amorphous Ga-Zn-O with Ga:Zn = 2:1, Ga atom (bonded to 4 O at 1.82 to 1.90 Å) (the lower in coupling of 2 such), sample 4, generated by quenching, no defect introduced by LAK on r²SCAN geometries (remark: such values missed their lab check; a learned potential made the glass) -> nuclear quadrupole coupling constant C_Q of ⁷¹Ga -16.7 MHz
amorphous In-Ga-Zn oxide (In:Ga:Zn = 2:1:2), Ga atom (bonded to 4 O; 3.15 Å from the defect) at interstitial H (charge -1; as a hydroxyl; nearest metals Zn at 2.4 Å, In at 2.5 Å, Zn at 2.6 Å, Zn at 3.0 Å and In at 3.0 Å) by LAK on r²SCAN geometries (remark: such values missed their lab check; a learned potential made the glass; it may ionize in a larger cell; metals trap two of the electrons, and in HSE06 such forms are almost never as stable as charge +1; includes a lasting rearrangement of the glass) -> nuclear quadrupole coupling constant C_Q of ⁷¹Ga -17.1 MHz
amorphous In-Ga oxide (In:Ga = 1:5), Ga atom (bonded to 4 O; 3.10 Å from the defect) at an O vacancy holding one H (charge +1; as H on metal; the missing O was bonded to 1 In and 2 Ga; nearest metals Ga at 1.7 Å, In at 2.1 Å, Ga at 2.3 Å, Ga at 3.2 Å and Ga at 3.4 Å) by DFT (r2SCAN) (remark: such values missed their lab check; a learned potential made the glass) -> nuclear quadrupole coupling constant C_Q of ⁷¹Ga 11.7 MHz, EFG tensor asymmetry 0.78
amorphous Ga-Zn-O with Ga:Zn = 1:5, Ga atom (bonded to 4 O at 1.83 to 1.85 Å), sample 3, generated by quenching, no defect introduced by r²SCAN with semicore states (remark: such values missed their lab check; a learned potential made the glass) -> nuclear quadrupole coupling constant C_Q of ⁷¹Ga 12.9 MHz
amorphous Ga2O3, Ga atom (bonded to 6 O at 1.91 to 2.20 Å), defect-free, quenched sample 5 by r²SCAN with semicore states (remark: such values missed their lab check; a learned potential made the glass) -> nuclear quadrupole coupling constant C_Q of ⁷¹Ga -17.3 MHz
amorphous In-Ga-O with In:Ga = 1:2, Ga atom (bonded to 4 O; 3.79 Å from the defect) at an O vacancy (charge +2; the missing O was bonded to 1 In and 2 Ga; nearest metals Ga at 1.8 Å, In at 2.1 Å, Ga at 2.6 Å, Ga at 3.2 Å and In at 3.3 Å) by HSE06 on r²SCAN geometries (remark: such values missed their lab check; a learned potential made the glass; includes a lasting rearrangement of the glass) -> nuclear quadrupole coupling constant C_Q of ⁷¹Ga 10.3 MHz
amorphous In-Ga-O with In:Ga = 2:1, Ga atom (bonded to 4 O; 3.86 Å from the defect) at an O vacancy holding two H (charge 0; as two H on metals; the missing O was bonded to 1 In and 2 Ga; nearest metals Ga at 1.9 Å, Ga at 2.0 Å, In at 2.5 Å, In at 3.1 Å and In at 3.3 Å) by DFT (r2SCAN) (remark: such values missed their lab check; a learned potential made the glass) -> nuclear quadrupole coupling constant C_Q of ⁷¹Ga 29.7 MHz, EFG tensor asymmetry 0.61
amorphous mixed oxide of indium, gallium and zinc in the atomic proportions 1:4:1, Ga atom (neighbours O at 1.81, 1.83 and 1.91 Å; H at 1.58 Å; nearest metal Ga at 3.02 Å; 1.58 Å from the defect) at an O vacancy holding one H (charge -1; as H on metal; the missing O was bonded to 1 In, 2 Ga and 1 Zn; nearest metals Ga at 1.7 Å, Zn at 2.1 Å, In at 2.3 Å, Ga at 2.6 Å and Ga at 3.4 Å) by LAK on r²SCAN geometries (remark: such values missed their lab check; a learned potential made the glass; metals trap two of the electrons, and in HSE06 such forms are almost never as stable as charge +1; includes a lasting rearrangement of the glass) -> nuclear quadrupole coupling constant C_Q of ⁷¹Ga 13.7 MHz, EFG tensor asymmetry 0.76
amorphous mixed oxide of indium, gallium and zinc in the atomic proportions 2:3:1, Ga atom (bonded to 4 O at 1.82 to 1.91 Å) (the lower in coupling of 2 such), sample 7, generated by quenching, no defect introduced by LAK on r²SCAN geometries (remark: such values missed their lab check; a learned potential made the glass) -> nuclear quadrupole coupling constant C_Q of ⁷¹Ga -12.2 MHz
amorphous mixed oxide of indium, gallium and zinc in the atomic proportions 1:1:2, Ga atom (bonded to 5 O; to 4 O without the defect; 2.54 Å from the defect) at interstitial H (charge -1; as a hydroxyl; nearest metals Zn at 2.5 Å, Ga at 2.5 Å, Zn at 2.6 Å, Ga at 2.7 Å and Zn at 2.8 Å) by HSE06 on r²SCAN geometries (remark: such values missed their lab check; a learned potential made the glass; metals trap two of the electrons, and in HSE06 such forms are almost never as stable as charge +1; includes a lasting rearrangement of the glass) -> nuclear quadrupole coupling constant C_Q of ⁷¹Ga 9.4 MHz
amorphous InGaZnO4 (cooled at 270 K/ps), Ga atom (bonded to 5 O; to 4 O without the defect; 3.98 Å from the defect) at an O vacancy with one H 3.5 Å away (charge -1; as H on metal; the missing O was bonded to 1 In and 3 Zn; the metals nearest to the vacant site are In at 1.6 Å, In at 1.8 Å, Zn at 2.0 Å, Zn at 3.6 Å and In at 3.9 Å) by DFT (r2SCAN) (remark: such values missed their lab check; a learned potential made the glass; metals trap two of the electrons, and in HSE06 such forms are almost never as stable as charge +1; includes a lasting rearrangement of the glass; the sign means little, as η is near 1) -> nuclear quadrupole coupling constant C_Q of ⁷¹Ga 19.5 MHz, EFG tensor asymmetry 0.90
amorphous mixed oxide of indium, gallium and zinc in the atomic proportions 1:3:2, Ga atom (bonded to 4 O; to 5 O without the defect; 3.29 Å from the defect) at an O vacancy (charge 0; the missing O was bonded to 2 In, 1 Ga and 1 Zn; nearest metals In at 1.8 Å, Zn at 1.9 Å, In at 2.3 Å, Zn at 3.2 Å and Ga at 3.2 Å) by DFT (r2SCAN) (remark: such values missed their lab check; a learned potential made the glass; includes a lasting rearrangement of the glass) -> nuclear quadrupole coupling constant C_Q of ⁷¹Ga 13.5 MHz, EFG tensor asymmetry 0.45
amorphous In-Ga-Zn oxide (In:Ga:Zn = 4:1:1), Ga atom (bonded to 4 O at 1.79 to 1.92 Å), defect-free, quenched sample 6 by r²SCAN with semicore states (remark: such values missed their lab check; a learned potential made the glass; the sign means little, as η is near 1) -> nuclear quadrupole coupling constant C_Q of ⁷¹Ga 21.0 MHz
amorphous In-Ga-Zn oxide (In:Ga:Zn = 1:2:1), Ga atom (bonded to 4 O; 3.65 Å from the defect) at an O vacancy (charge +2; the missing O was bonded to 2 Ga and 1 Zn; nearest metals Ga at 1.9 Å, Zn at 2.3 Å, Ga at 2.6 Å, Zn at 3.2 Å and Zn at 3.2 Å) by DFT (r2SCAN) (remark: such values missed their lab check; a learned potential made the glass) -> nuclear quadrupole coupling constant C_Q of ⁷¹Ga 35.4 MHz, EFG tensor asymmetry 0.41
amorphous In-Ga-Zn oxide (In:Ga:Zn = 3:2:1), Ga atom (bonded to 5 O; 2.54 Å from the defect) at an O vacancy (charge +2; the missing O was bonded to 1 In, 1 Ga and 2 Zn; nearest metals In at 2.2 Å, Zn at 2.3 Å, Ga at 2.5 Å, Zn at 2.6 Å and In at 3.6 Å) by LAK on r²SCAN geometries (remark: such values missed their lab check; a learned potential made the glass; includes a lasting rearrangement of the glass) -> nuclear quadrupole coupling constant C_Q of ⁷¹Ga -12.7 MHz
amorphous Ga-Zn-O with Ga:Zn = 5:1, Ga atom (bonded to 4 O; 2.63 Å from the defect) at interstitial H (charge -1; as a hydroxyl; nearest metals Ga at 2.4 Å, Ga at 2.5 Å, Ga at 2.6 Å, Ga at 3.1 Å and Ga at 3.2 Å) by LAK on r²SCAN geometries (remark: such values missed their lab check; a learned potential made the glass; metals trap two of the electrons; includes a lasting rearrangement of the glass) -> nuclear quadrupole coupling constant C_Q of ⁷¹Ga 18.4 MHz
amorphous In-Ga-O with In:Ga = 3:1, Ga atom (neighbours O at 1.89, 1.91, 1.94 and 2.05 Å; H at 1.65 Å; nearest metal In at 3.15 Å; 1.65 Å from the defect) at an O vacancy holding two H (charge 0; as two H on metals; the missing O was bonded to 3 In and 1 Ga; nearest metals Ga at 2.1 Å, In at 2.2 Å, In at 2.2 Å, In at 2.3 Å and In at 3.6 Å) by DFT (r2SCAN) (remark: such values missed their lab check; a learned potential made the glass) -> nuclear quadrupole coupling constant C_Q of ⁷¹Ga -17.8 MHz, EFG tensor asymmetry 0.79
amorphous Ga-Zn-O with Ga:Zn = 1:1, Ga atom (bonded to 4 O at 1.81 to 1.87 Å) (the 2nd highest in coupling of 3 such), sample 8, generated by quenching, no defect introduced by r²SCAN with semicore states (remark: such values missed their lab check; a learned potential made the glass) -> nuclear quadrupole coupling constant C_Q of ⁷¹Ga 11.3 MHz
amorphous In-Ga oxide (In:Ga = 1:1), Ga atom (bonded to 5 O; 3.22 Å from the defect) at an O vacancy (charge +2; the missing O was bonded to 2 In and 1 Ga; nearest metals In at 2.1 Å, In at 2.7 Å, Ga at 3.0 Å, Ga at 3.0 Å and Ga at 3.2 Å) by HSE06 on r²SCAN geometries (remark: such values missed their lab check; a learned potential made the glass; includes a lasting rearrangement of the glass) -> nuclear quadrupole coupling constant C_Q of ⁷¹Ga -13.4 MHz
amorphous Ga-Zn-O with Ga:Zn = 1:2, Ga atom (bonded to 4 O; 3.05 Å from the defect) at an O vacancy with one H 3.9 Å away (charge -1; as H on metal; the missing O was bonded to 1 Ga and 3 Zn; the metals nearest to the vacant site are Zn at 1.5 Å, Zn at 1.6 Å, Zn at 1.8 Å, Zn at 2.0 Å and Zn at 3.3 Å) by DFT (r2SCAN) (remark: such values missed their lab check; a learned potential made the glass; metals trap two of the electrons, and in HSE06 such forms are almost never as stable as charge +1) -> nuclear quadrupole coupling constant C_Q of ⁷¹Ga 17.5 MHz, EFG tensor asymmetry 0.68
amorphous mixed oxide of indium, gallium and zinc in the atomic proportions 1:3:6, Ga atom (bonded to 4 O; 3.77 Å from the defect) at an O vacancy (charge +2; the missing O was bonded to 1 Ga and 3 Zn; nearest metals Ga at 2.0 Å, Zn at 2.1 Å, Zn at 2.7 Å, Zn at 2.8 Å and Ga at 3.4 Å) by LAK on r²SCAN geometries (remark: such values missed their lab check; a learned potential made the glass; the sign means little, as η is near 1) -> nuclear quadrupole coupling constant C_Q of ⁷¹Ga -12.8 MHz